Formula, Symmetry, Case, Functional, Result
CsMgSbBr6, P312, at 1.5 GPa, PET-OMat-S (machine-learned potential), volume per atom 37 Å3/atom
Au1 Bi1 Ge1, P3m1, -, PBEsol, unit-cell edge length a 4.101 Å; lattice parameter c 4.771 Å; crystal density 11.44 g cm⁻³; avg. NN distance rNN 2.681 Å